monoclinic Br2 Cl2 Co1 Mn1 (No. 12) | LDA (remark: not the ground state) | maximum local spin moment: 4.196 μB
perovskite TiFeO3 (No. 62) | PBE (remark: not the ground state) | maximum local spin moment: 3.596 μB [experimental value: TiFeO3 (ilmenite, R-3): ordered moment 4 μB (for Fe)]
WV2MoO10 (P-4) | mBJ | maximum local spin moment: 0.959 μB
monoclinic Ba1 F7 In1 Mn1 (No. 15) | r2SCAN | maximum local spin moment: 4.600 μB